Calculated properties

A (010) film of SrTa2O6 (about 8 Å thick (on the ordered crystal's own axes), with Sb for the outermost Ta) was studied in optPBE-vdW, where its ionization energy equals 6.8 eV.
Within sX-LDA, the (100) surface of Cd2ZnS2Te (Imm2) (6.2 Å film) (remark: doubtful: the cells may differ in a second way, such as a distortion that only some of them made, so their differences needn't come from the stated change) is found to have an ionization energy of 6.0 eV.